4H-SiC, tin-on-carbon substitution, 4H polytype, hexagonal (h) C site, charge +2; PBEsol (partly with r2SCAN force constants) + T-matrix (remark: not checked against measurements; the defect's scattering is probably a little low; a weak resonance can come from the cell's size; rough, as its electronic state depends on the k-points; the force constants are rough; sensitive to a small gap between the defect's levels); resonant phonon-scattering frequency: 2.6 THz